First-principles data

At the r²SCAN level, an O atom (bonded to 2 In, 1 Ga and 1 Zn at 1.88 to 2.29 Å) in amorphous InGaZnO4 with a low mass density of 5.24 g cm⁻³ (defect-free, quenched sample 2) (remark: such values missed their lab check; a learned potential made the glass; the sign means little, as η is near 1) shows a ¹⁷O QCC (C_Q) of -2.80 MHz and a quadrupole asymmetry parameter η of 0.93.